Computed values

r²SCAN gives MoRu2Ni (P4/mmm) a volume per atom of 13 Å3/atom. r2SCAN+SOC gives Ca<sub>4</sub>N<sub>2</sub>BrI (R-3m) a volume per atom of 22 Å3/atom. HSEsol predicts that ScInW2N6 (Pm) (-2% biaxial strain in the (100) plane) has a volume per atom of 14 Å3/atom. HSE gives YNi4Cu (F-43m) a volume per atom of 13 Å3/atom.